According to DFT (PBEsol), rhombohedral Zn5S3Se2 in R3m (-2.25% [0001] uniaxial strain, lateral dimensions fixed) has a theoretical lowest direct bandgap of 1.547 eV. According to DFT (r2SCAN), Mo6AgSe8 in R-3 has a lattice parameter along the a axis of 9.807 Å, a c lattice constant of 11.34 Å, a ρ_calc of 6.935 g cm⁻³ and a ⟨dNN⟩ of 2.543 Å. Experimentally, Mo6AgSe8 (R-3) has a = 9.65, c = 11.3 Å (rhombohedral, hexagonal axes). At the DFT (PBEsol) level, trigonal In2CN2O2 in P-3m1 (remark: without LO-TO splitting) shows a maximum zone-center phonon frequency (no LO-TO splitting) of 2129 cm-1. At the MACE-MPA-0 (machine-learned potential) level, Fe5Co3PtNi in P4mm (remark: doubtful: it relaxed to a cell whose proportions differ from the given one's by over 8%) shows a formation energy from the elements of -0.03 eV/atom. At the DFT (PBEsol) level, orthorhombic Al2Ga2ZnMgO8 in Imm2 (under biaxial strain of -1% in the (001) plane) shows an electron effective mass m* of 0.30 m_e. According to DFT (PBEsol), rhombohedral SnSi6C3Ge4 in R3m has an electronic density of states near the Fermi level (within about 0.4 eV) of 0.117 states/eV per atom. At the hybrid DFT (HSE06) level, tetragonal CoLaSb in I41md (remark: doubtful: it relaxed to a cell whose proportions differ from the given one's by over 8%) shows a lowest optical-branch frequency at the BZ center (negative for an imaginary mode) of 50.29 cm-1. According to DFT (PBEsol), trigonal Pb4Hg2SeTe5 in P3m1 (remark: without LO-TO splitting) has a maximum zone-center phonon frequency (no LO-TO splitting) of 134 cm-1. At the r²SCAN+rVV10 level, Ga3B4N4P3 in R3m (on the lattice of Al3B4N4P3) shows an electronic density of states near the Fermi level (within about 0.4 eV) of 0.094 states/eV per atom. According to r²SCAN+D4, C4H5N3O5 in P-1 (+1.5% biaxial strain in the (001) plane) has a theoretical Eg of 2.91 eV. At the hybrid DFT (HSE06) level, rhombohedral Mg4HgSe2Te3 in R3m (-0.8% uniaxial deformation along [11-20]) shows a theoretical lowest direct bandgap of 1.520 eV and a hole eff. mass (directional harmonic avg.) of 0.313 m_e. At the v2-sregTM level, tetragonal carbon ditelluride (CTe2) in P42/mnm (P = 2 GPa) (remark: doubtful: the gap is so narrow that the bands may be crossed or inverted) shows a theoretical Eg of 0.11 eV.